(10-14)[1-210] symmetric tilt grain boundary in AlB2-type TiB2 by PBEsol + Landauer transport (remark: the same calculation in r2SCAN missed its lab check on pure metals' clean boundaries) → specific resistance 5.52 fΩ m², mean electron reflection probability 62.2 %, Landauer conductance per area 0.1126 ×10¹⁵ S/m²
tetragonal Rh2MoO6 (P42/mnm), after r2SCAN structural relaxation by LAK + Boltzmann transport with a constant relaxation time (remark: the same calculation in r2SCAN missed its lab check on Hall coefficients for a constant mean free path; it has a gap, or nearly one, in some functional, so may be no metal; the mean Hall coefficient's sign depends on the scattering that is assumed) → ordinary weak-field Hall coefficient at 295 K (negative if electron-like) (field along a) -62.2 ×10⁻¹⁰ m³/C, ordinary weak-field Hall coefficient at 295 K (negative if electron-like) (field along c) -79.0 ×10⁻¹⁰ m³/C, ordinary weak-field Hall coefficient at 295 K (negative if electron-like) (averaged over directions) -67.8 ×10⁻¹⁰ m³/C
surface reaction CCHCH(O)CHCHC_ads → CCHCHC(O)CHC_ads + H_ads on single-crystal Ru(10-15) by rev-vdW-DF2 (remark: not checked against measurements) → reaction energy (each species adsorbed separately) -0.71 eV
gaseous InCl2(NH3), name: amminedichloroindium by ωB97X-D3(BJ) → Hirshfeld charge on the In atom 0.40 e, Hirshfeld charge on each Cl atom -0.32 e, Hirshfeld charge on the ammine ligand 0.25 e, Hirshfeld spin population on the In atom 0.71, Hirshfeld spin population on each Cl atom 0.12, Hirshfeld spin population on the ammine ligand 0.05
cuprite cuprous oxide, P_Cu, μi = μi(pure element) for every species by rev-vdW-DF2 with HSE06 band edges (remark: not checked against measurements) → formation energy with Fermi level in mid gap 0.75 eV, most stable charge with Fermi level in mid gap -1 e
a-In–Ga–Zn–O with cation ratio In:Ga:Zn = 2:2:1, O atom (bonded to 2 Ga and 1 Zn; 2.95 Å from the defect) at interstitial H (charge +1; as a hydroxyl; nearest metals Ga at 2.3 Å, Ga at 2.3 Å, Zn at 2.4 Å, Zn at 2.5 Å and In at 2.6 Å) by r2SCAN meta-GGA (remark: such values missed their lab check; a learned potential made the glass; includes a lasting rearrangement of the glass) → quadrupole coupling C_Q of ¹⁷O 6.59 MHz, field-gradient asymmetry η 0.69
cubic Mo3Al (Pm-3n) by PBEsol + non-self-consistent spin-orbit coupling on rescaled r2SCAN geometries (remark: not checked against measurements) → bulk ballistic conductance per area at 300 K (along [100]) 0.554 ×10¹⁵ S/m²
removal of one oxygen atom from an isolated InOI molecule to leave InI by r2SCAN-D4//ωB97X-D3(BJ) (remark: not checked against measurements) → bond dissociation energy at 0 K 2.53 eV
oxygen vacancy in amorphous In–Ga–O (In:Ga = 1:5), Fermi energy at EC, chemical potential set by ½O2 by HSE06 hybrid DFT (remark: a learned potential made the glass; not checked against measurements) → standard deviation over sites of the formation energy (charge +2) 0.79 eV, standard deviation over sites of the formation energy (charge 0) 0.34 eV
bare Cu(111), Ga atom (bonded to 3 C, and to 3 Cu of the surface) of intact adsorbed GaEt3, coverage 1.14 per nm² by r2SCAN+rVV10 → shortest bond length Ga-C 2.02 Å, longest bond length Ga-C 2.03 Å, shortest bond length Ga-Cu (to the surface) 2.66 Å, longest bond length Ga-Cu (to the surface) 2.69 Å, height above the adsorbate-free surface's top heavy atom 2.3 Å
B1 magnesium oxide, As_O, net charge -1 e by r2SCAN + T-matrix (remark: not checked against measurements; the defect's scattering is probably a little low; a weak resonance can come from the cell's size) → resonant phonon-scattering frequency 4.7 THz
surface reaction O2* → 2 O* over the Si-terminated (110) plane of Mo3Si by rev-vdW-DF2 (remark: it probably has a faster way to split) → O-O distance in the transition state (breaking bond) 1.61 Å, magnitude of the transition state's imaginary frequency (rigid slab) 444 cm-1, net Bader charge on the adsorbate in the transition state -1.42 e, zero-point correction to the forward barrier -0.03 eV
amorphous-phase HfO2, reaction Hf-O + HCl → Hf-Cl + H-O of one molecule with one Hf-O bond, for one 2.12 Å Hf–O linkage taken as typical, its attacked Hf having 6 bonds to O and its outgoing O bridging 4 Hf at 89°, 102° and 137° to the linkage by r2SCAN+rVV10 (remark: this method missed its lab check on reaction energies; a learned potential made the glass; other bonds change too; the search is unsure in glasses with a metal; the molecule falls apart with no barrier) → free energy of reaction (each gas at 1 bar, 25 °C) 2.22 eV, free energy of reaction (each gas at 1 bar, 400 °C) 2.85 eV, free energy of reaction (each gas at 1 bar, 900 °C) 3.66 eV
α-quartz SiO2(0001) with 9.7 geminal silanols per nm², etch step (*O)Si(OH)3 + H2O(g) + H2O(g) → *OH + H2O(g) + Si(OH)4(g) (H2O breaking the last Si-O back bond, with a second H2O as the proton's relay; once the site has reacted with 1 H2O), 1.44 nm² cell by HSE06-D3(BJ)//r2SCAN+rVV10 (remark: r2SCAN+rVV10 missed its lab check on barriers; a better way to the gas may need less; a higher saddle may lie on the way) → overall barrier (largest rise from any state to a later one, desorption included) 2.38 eV
amorphous InGaZnO4 (cooled at 270 K/ps), O atom (bonded to 1 In and 2 Ga; 2.62 Å from the defect) at interstitial H (charge -1; as H on metal; nearest metals Ga at 1.6 Å, Zn at 2.5 Å, Zn at 2.8 Å, Ga at 3.1 Å and Ga at 3.2 Å) by HSE06 on r2SCAN geometries (remark: such values missed their lab check; a learned potential made the glass; usually not the lowest form at this charge; the sign means little, as η is near 1) → quadrupole coupling C_Q of ¹⁷O 6.16 MHz
chlorine-passivated Si(100)-2×1 surface with one chlorine atom on each dimer atom, etch step (*Si)2(*SiCl)Si• + CH3F(g) → (*Si)2(*SiCl)SiF + CH3(g) (the dangling bond taking F from CH3F), cell area 1.18 nm² by HSE06-D3(BJ)//r2SCAN+rVV10 with a CCSD(T) cluster correction (remark: not checked against measurements) → adsorption energy before reaction (negative if bound) -0.17 eV, reaction energy (from the separated reactants to the separated products) -0.91 eV, reaction energy (from the separated reactants to the adsorbed products, before desorption) -1.01 eV, desorption energy of the gaseous product 0.10 eV
diamond-cubic germanium, Ag_Ge, total spin moment of 1 μB in the 0 charge state and 2 μB in the -1 charge state by HISS + one-dimensional multiphonon theory with HSE06 coupling (remark: the spin is unsure; from an extrapolated curve; other routes probably dominate; such values missed their lab check badly, and real capture can be far faster) → direct multiphonon capture cross-section at 300 K (hole capture at charge -1) 4.1e-18 cm²
monoclinic zirconia, F_i-H_i, charge +1, C1 symmetry, atom: the defect's F, with 6 O and 3 Zr as neighbours by r2SCAN meta-GGA → single-atom (Einstein) wavenumber (stiffest axis, with all other atoms held) 375 cm-1, single-atom (Einstein) wavenumber (middle axis, with all other atoms held) 358 cm-1, single-atom (Einstein) wavenumber (softest axis, with all other atoms held) 224 cm-1
SiHI3* on the Si-terminated RhSi(011) surface (MnP structure type, axes b < a < c) by detailed balance with unit sticking on r2SCAN+rVV10//rev-vdW-DF2 (remark: the same calculation in rev-vdW-DF2 missed its lab check on binding energies; some starts fell apart, so it may be short-lived) → log10 of the desorption rate constant in s⁻¹ (200 °C) 7.9, log10 of the desorption rate constant in s⁻¹ (300 °C) 9.4, log10 of the desorption rate constant in s⁻¹ (400 °C) 10.5
second intermediate in the aqueous cleavage of the Si-O bond of Si(OH)2-O in the ring Si(OH)2O(Si(OH)2O)3 (a cluster model of SiO2) by water, 3 further explicit waters, in pure water, associative path; at this point: adduct by ωB97M-V/SMD//B3LYP-D4 → Si-O Wiberg bond order (bond to the leaving group) 0.53, intrinsic atomic orbital charge on the central Si 1.88 e, intrinsic atomic orbital charge on the leaving O -1.03 e
solid Ti(C14H25N2)2(NMe2)2 (C14H25N2 has SMILES CC(=NC1CCCCC1)[N-]C1CCCCC1), molecular crystal, space group P21, 2 formula units per primitive cell by rev-vdW-DF2 (remark: this method missed its lab check on differences between like compounds; this functional's sublimation energies depend on the pseudopotentials) → static sublimation energy (no vibrations) 173.2 kJ/mol, sublimation enthalpy at 298 K (estimated as the static energy minus 2RT) 168.2 kJ/mol, energy to separate the crystal into unrelaxed molecules 182.0 kJ/mol, energy change of a free molecule on relaxing from its shape in the crystal -8.8 kJ/mol
cyclic CH2CH2CH2CHCH adsorbed on Al-terminated Al3Ti(110) by rev-vdW-DF2 (remark: this method missed its lab check) → adsorption energy (negative if bound) -0.53 eV, formation energy (against CH4(g) and H2(g)) 4.27 eV
NiF* → Ni* + F* on Si-terminated NiSi2(111) by rev-vdW-DF2 (remark: this method puts whole depositions too far uphill) → reaction energy (each species adsorbed separately) -1.60 eV
gaseous CuS⁺, cation of: copper monosulfide by ωB97M-V//ωB97X-D3(BJ) → ground-state spin multiplicity 3